Simulation summary

orthorhombic Be2HgSeTe3Zn (Pmm2, orthorhombic) was studied in PET-OMat-S (machine-learned potential), where its Hill-averaged shear modulus G_H equals 25.81 GPa, its VRH Young's modulus equals 65.86 GPa, its polycrystalline Poisson's ratio ν (Hill average) equals 0.276, its v_L (polycrystal) equals 3.749 km/s, its S-wave velocity of the polycrystalline material equals 2.086 km/s and its Debye temperature derived from elastic moduli equals 233.2 K.
Within PBEsol, double perovskite Cs2NaScCl6 (Fm-3m) is found to have a Hill-averaged shear modulus G_H of 12.71 GPa, a VRH Young's modulus of 32.05 GPa, a c11 of 44.28 GPa, a c12 of 11.44 GPa and a c44 of 10.69 GPa.
Within SevenNet-l3i5 (machine-learned potential), rhombohedral C3Hf4 (R-3m, rhombohedral) is found to have a Hill-averaged shear modulus G_H of 112.2 GPa, a VRH Young's modulus of 285.4 GPa, a c11 of 396.9 GPa, a c12 of 123.2 GPa, a c13 of 123.2 GPa and a c33 of 348.4 GPa.
trigonal Ge4Ru (P3_121, trigonal) was studied in PET-OMat-S (machine-learned potential), where its Hill-averaged shear modulus G_H equals 47.92 GPa, its VRH Young's modulus equals 123.7 GPa, its c11 equals 151.2 GPa, its c12 equals 68.34 GPa, its c13 equals 67.46 GPa and its c33 equals 180.9 GPa.
Within PET-OMat-S (machine-learned potential), cubic AuMo2Se4 (Fd-3m, cubic) (at the lattice parameters of Cr2AuSe4) is found to have a Hill-averaged shear modulus G_H of 11.43 GPa, a VRH Young's modulus of 32.66 GPa, a c11 of 90.54 GPa, a c12 of 69.93 GPa, a c44 of 12.24 GPa and a polycrystalline Poisson's ratio ν (Hill average) of 0.429.
MoCd6 (Fm-3m) was studied in r2SCAN, where its Hill-averaged shear modulus G_H equals 38.21 GPa, its VRH Young's modulus equals 99.22 GPa, its c11 equals 113.8 GPa, its c12 equals 66.17 GPa, its c44 equals 52.49 GPa and its polycrystalline Poisson's ratio ν (Hill average) equals 0.298.
Within MACE-MPA-0 (machine-learned potential), MnPd2Li (Fm-3m) is found to have a Hill-averaged shear modulus G_H of 36.87 GPa, a VRH Young's modulus of 98.18 GPa, a c11 of 116.9 GPa, a c12 of 87.25 GPa, a c44 of 66.70 GPa and a polycrystalline Poisson's ratio ν (Hill average) of 0.332.
Within MACE-MPA-0 (machine-learned potential), monoclinic CIn3NP2Si (Pm, monoclinic) is found to have a Hill-averaged shear modulus G_H of 30.98 GPa, a VRH Young's modulus of 82.87 GPa, a polycrystalline Poisson's ratio ν (Hill average) of 0.338, a calculated Vickers hardness (empirical relation) of 4.678 GPa, a v_L (polycrystal) of 4.903 km/s and a S-wave velocity of the polycrystalline material of 2.428 km/s.
Within PET-OMat-S (machine-learned potential), tetragonal Au2FeN2Ni5 (I4/mmm, tetragonal) is found to have a Hill-averaged shear modulus G_H of 62.91 GPa, a VRH Young's modulus of 169.9 GPa, a c11 of 267.5 GPa, a c12 of 159.3 GPa, a c13 of 141.4 GPa and a c33 of 286.2 GPa.
hexagonal CuP2Ta6 (P-62m, hexagonal) was studied in PET-MAD-S 1.6 (machine-learned potential) (remark: doubtful: the cell is unstable against strain in DFT), where its Hill-averaged shear modulus G_H equals 95.67 GPa, its VRH Young's modulus equals 248.6 GPa, its c11 equals 342.9 GPa, its c12 equals 163.3 GPa, its c13 equals 137.9 GPa and its c33 equals 300.4 GPa.
monoclinic CoFeNiPd (P2/m, monoclinic) was studied in SevenNet-l3i5 (machine-learned potential), where its Hill-averaged shear modulus G_H equals 65.95 GPa, its VRH Young's modulus equals 177.7 GPa, its polycrystalline Poisson's ratio ν (Hill average) equals 0.347, its v_L (polycrystal) equals 5.474 km/s, its S-wave velocity of the polycrystalline material equals 2.647 km/s and its Debye temperature derived from elastic moduli equals 383.2 K.
CuAu5In2 (Pmm2) was studied in MACE-MPA-0 (machine-learned potential), where its Hill-averaged shear modulus G_H equals 14.67 GPa, its VRH Young's modulus equals 42.03 GPa, its polycrystalline Poisson's ratio ν (Hill average) equals 0.433, its v_L (polycrystal) equals 2.920 km/s, its S-wave velocity of the polycrystalline material equals 1.006 km/s and its Debye temperature derived from elastic moduli equals 129.2 K.
Within PET-OMat-S (machine-learned potential), rhombohedral As2Ga4NSb (R3m, rhombohedral) is found to have a Hill-averaged shear modulus G_H of 20.87 GPa, a VRH Young's modulus of 56.05 GPa, a c11 of 79.82 GPa, a c12 of 57.90 GPa, a c13 of 33.93 GPa and a c33 of 126.2 GPa.
Within MACE-MPA-0 (machine-learned potential), tetragonal MoPtTi2 (P4/mmm, tetragonal) is found to have a Hill-averaged shear modulus G_H of 66.14 GPa, a VRH Young's modulus of 176.4 GPa, a c11 of 285.8 GPa, a c12 of 135.3 GPa, a c13 of 112.2 GPa and a c33 of 296.3 GPa.
orthorhombic Ag3Al4Cu (Pmmm, orthorhombic) was studied in EAM (force field), where its Hill-averaged shear modulus G_H equals 35.07 GPa, its VRH Young's modulus equals 95.42 GPa, its polycrystalline Poisson's ratio ν (Hill average) equals 0.361, its v_L (polycrystal) equals 5.037 km/s, its S-wave velocity of the polycrystalline material equals 2.352 km/s and its Debye temperature derived from elastic moduli equals 311.5 K.
orthorhombic CoRhZr2 (Cmmm, orthorhombic) was studied in MACE-MPA-0 (machine-learned potential), where its Hill-averaged shear modulus G_H equals 30.20 GPa, its VRH Young's modulus equals 84.48 GPa, its polycrystalline Poisson's ratio ν (Hill average) equals 0.399, its v_L (polycrystal) equals 4.644 km/s, its S-wave velocity of the polycrystalline material equals 1.906 km/s and its Debye temperature derived from elastic moduli equals 248.8 K.